Simulation summary

* Ga vacancy near the interface of Si₃N₄ on the polar faces of Al₀.₂₅Ga₀.₇₅N, d = 5.8 Å from interface 1 on the Al₀.₂₅Ga₀.₇₅N side, metal-polar Al₀.₂₅Ga₀.₇₅N (0001) contacting Si₃N₄, 4×N coordination: TASK (remark: one site in one model; the defect moves or rebonds away from this site; the same calculation in HSE06 missed its lab check) effective correlation energy U (charge +3) 0.60 eV, effective correlation energy U (charge +2) 0.00 eV, effective correlation energy U (charge +1) -0.72 eV, effective correlation energy U (charge 0) 1.17 eV
* Ga vacancy near the interface of SiO₂ on the polar faces of Al₀.₂₅Ga₀.₇₅N, d = 5.8 Å from interface 1 on the Al₀.₂₅Ga₀.₇₅N side, metal-polar Al₀.₂₅Ga₀.₇₅N (0001) contacting SiO₂, 4×N coordination: DFT-r2SCAN (remark: one site in one model; a broken-symmetry spin state; the same calculation in HSE06 missed its lab check) effective correlation energy U (charge 0) 0.42 eV
* O interstitial defect near the Al₂SiO₅–GaN(0001) interface, 5.4 Å into the GaN from interface 2, the N face, (000-1), of GaN against Al2SiO5, bonded to 4 Ga at charge +2, bonded to 3 Ga at charge -2: DFT-r2SCAN (remark: one site in one model; the same calculation in HSE06 missed its lab check) effective correlation energy U (charge -1) -1.11 eV
* near-interface Zn_Al in an a-Al₂O₃/a-In₃GaZn₂O₈ stack, interface 1, depth 0.3 Å into a-In₃GaZn₂O₈, 5 oxygen neighbors: DFT-HSE06 (remark: one site in one model; involves a charge at which the stack's own anions bond to each other; not converged with the cell's size; this method missed its lab check) effective correlation energy U (charge 0) -0.07 eV
* near-interface W_Ga in an a-Al₂O₃/a-InGaZnO₄ stack, interface 2, depth 0.6 Å into a-InGaZnO₄, 5 oxygen neighbors: TASK (remark: one site in one model; not converged with the cell's size; an unsure charge correction) effective correlation energy U (charge +2) 0.78 eV, effective correlation energy U (charge +1) -0.17 eV
* C substituting for Si close to the interface between SiO₂ and 4H-SiC(11-20), mixed C/O coordination (1 C, 3 O), 2.0 Å inside a-SiO₂ from interface 2: DFT-HSE06 (remark: one site in one model; includes a wider rearrangement of the stack; its depth differs with its charge; this method missed its lab check) effective correlation energy U (charge +1) 1.47 eV
* V_In near the HfO₂/In-terminated InAs(001) interface, 6.7 Å into the InAs from interface 2, the lower cation-terminated (001) face of InAs against HfO2, at a site bonded to 4 As: TASK (remark: one site in one model; the defect moves or rebonds away from this site; a broken-symmetry spin state; the same calculation in HSE06 missed its lab check) effective correlation energy U (charge 0) -0.24 eV, effective correlation energy U (charge -1) -0.37 eV
* O vacancy near an interface of the ZrO₂/SiO₂/Si(001) stack, second SiO₂/ZrO₂ interface (3), 0.4 Å into the amorphous SiO₂, mixed site with 1 Si and 2 Zr bonds: TASK (remark: one site in one model; not converged with the cell's size; the same calculation in HSE06 missed its lab check) effective correlation energy U (charge +1) -1.73 eV
* a Ga vacancy near the interface of pseudomorphic Al0.25Ga0.75N on GaN(0001), 1.6 Å into the Al0.25Ga0.75N from interface 1, the Ga face, (0001), of GaN against Al0.25Ga0.75N, at a site bonded to 4 N: HISS (remark: one site in one model; a broken-symmetry spin state; the same calculation in HSE06 missed its lab check) effective correlation energy U (charge 0) 0.24 eV
* arsenic vacancy near the HfO₂/GaAs(110) interface, site 0.9 Å inside GaAs from interface 1, where the upper (110) face of GaAs meets HfO₂, with 3 Ga and 1 Hf nearest neighbours: DFT-r2SCAN (remark: one site in one model; includes a wider rearrangement of the stack; not converged with the cell's size; the same calculation in HSE06 missed its lab check) effective correlation energy U (charge +2) -1.05 eV, effective correlation energy U (charge +1) 1.54 eV, effective correlation energy U (charge 0) -0.26 eV
* interstitial iron near the Si(001)/SiO₂ interface (model 2), 1.5 Å into the Si from interface 1, bonded to 4 O at charge +2, bonded to 6 Si at charge -2: DFT-r2SCAN (remark: one site in one model; includes a wider rearrangement of the stack; the defect moves or rebonds away from this site; a charge may be bound only by the small cell) effective correlation energy U (charge 0) 0.98 eV
* Ga_As near the interface of pseudomorphic Al₀.₂₅Ga₀.₇₅As on GaAs(001), d = 0.9 Å from interface 1 into GaAs, NN: 4 Ga: DFT-HSE06 (remark: one site in one model; not converged with the cell's size; this method missed its lab check) effective correlation energy U (charge +1) 0.26 eV, effective correlation energy U (charge 0) 0.35 eV, effective correlation energy U (charge -1) 0.37 eV
* S replacing O near the interface of amorphous HfO₂ on a single MoS₂ layer, interface 2, depth 0.9 Å into a-HfO₂, 3 hafnium neighbors: TASK (remark: one site in one model; a nearby site is lower; a lower state of another sort isn't counted; includes a wider rearrangement of the stack; not converged with the cell's size; the same calculation in HSE06 missed its lab check) effective correlation energy U (charge +3) -2.16 eV, effective correlation energy U (charge +2) 2.66 eV
* interstitial H near the interface of SiO2 on relaxed Si0.25Ge0.75(001), on the a-SiO₂ side, 1.2 Å from interface 2, bonds: 1 Ge at charge +1, 1 Si at charge -1: HISS (remark: one site in one model; its rebonding leaves an atom further out short of a bond; its depth differs with its charge; the same calculation in HSE06 missed its lab check) effective correlation energy U (charge 0) -0.08 eV
* interstitial O in amorphous In-Ga oxide (In:Ga = 2:1), at a site where it rests at charge 0 as a peroxide ion, with O bonded to Ga at 2.07 Å, In at 2.31 Å, In at 2.55 Å, and O bonded to In at 2.14 Å, In at 2.19 Å: HSE06 (relaxed in HSE06) (remark: a learned potential made the glass; not checked against measurements, and a related check on crystals missed; one site in one model) effective correlation energy U -0.90 eV
* O interstitial near the m-ZrO₂(001)/a-SiO₂ interface, 3.6 Å into the monoclinic ZrO2 from interface 1, bonded to 1 O + 3 Zr at charge +2, bonded to 3 Zr at charge -2: TASK (remark: one site in one model; includes a wider rearrangement of the stack; the defect moves or rebonds away from this site; its depth differs with its charge; the same calculation in HSE06 missed its lab check) effective correlation energy U (charge -1) -1.54 eV
* P_In near the interface of pseudomorphic In₀.₅Ga₀.₅As on InP(001), d = 6.8 Å from interface 1 into InP, NN: 4 P: TASK (remark: one site in one model; the same calculation in HSE06 missed its lab check) effective correlation energy U (charge +1) 0.13 eV, effective correlation energy U (charge 0) 0.61 eV
* interstitial O in amorphous In-Ga-Zn oxide (In:Ga:Zn = 5:1:6), at a site where it rests at charge 0 as a peroxide ion, with O bonded to Ga at 1.88 Å, In at 2.37 Å, and O bonded to Zn at 2.01 Å, Zn at 2.12 Å, In at 2.36 Å: DFT-HSE06 (remark: a learned potential made the glass; not checked against measurements, and a related check on crystals missed; a single hole may be bound too weakly; one site in one model; includes a lasting rearrangement of the glass) effective correlation energy U 0.13 eV
* interstitial Zn near the amorphous-SiO₂-on-amorphous-InGaZnO₄ interface (model 2), 3.9 Å into the amorphous SiO2 from interface 2, bonded to 3 O at charge +2, unbonded at charge 0: HISS (remark: one site in one model; not converged with the cell's size; its depth differs with its charge; the same calculation in HSE06 missed its lab check) effective correlation energy U (charge +1) -0.77 eV
* H interstitial near the interface of a-SiO₂ and the (-201) face of β-phase Ga₂O₃, 5.2 Å into the β-Ga2O3 from interface 2, bonded to 1 O at charge +1, bonded to 2 Ga at charge -1: HISS (remark: one site in one model; the H stays a proton, with its electrons on the stack's own atoms; its depth differs with its charge; the same calculation in HSE06 missed its lab check) effective correlation energy U (charge 0) -1.86 eV
* interstitial O near the a-HfO₂/a-In₂O₃ interface, at a depth of 3.0 Å in amorphous HfO₂ from interface 2, bonded to 3 Hf + 1 O for q = 0 and to 3 Hf for q = -2: DFT-r2SCAN (remark: one site in one model; the same calculation in HSE06 missed its lab check) effective correlation energy U (charge -1) -0.35 eV
* interstitial H near the a-Al₂O₃/a-SiO₂ interface, on the a-Al₂O₃ side, 2.6 Å from interface 1, bonds: 1 O at charge +1, 2 Al at charge -1: TASK (remark: one site in one model; includes a wider rearrangement of the stack; the H stays a proton, with its electrons on the stack's own atoms; its depth differs with its charge; the same calculation in HSE06 missed its lab check) effective correlation energy U (charge 0) -3.68 eV
* Si vacancy near the Si/Si₀.₇₅Ge₀.₂₅(001) interface, with the Si pseudomorphic, 2.0 Å on the Si side of interface 1, site bonded to 4 Si atoms: DFT-HSE06 (remark: one site in one model; a nearby site is lower; a lower state of another sort isn't counted; this method missed its lab check) effective correlation energy U (charge +1) 0.14 eV, effective correlation energy U (charge 0) 0.58 eV, effective correlation energy U (charge -1) 0.25 eV
* N on O's site near the interface of amorphous HfO2 on amorphous InGaZn4O7, 1.7 Å into the amorphous HfO2 from interface 2, at a site bonded to 3 Hf: HISS (remark: one site in one model; includes a wider rearrangement of the stack; the same calculation in HSE06 missed its lab check) effective correlation energy U (charge 0) -0.57 eV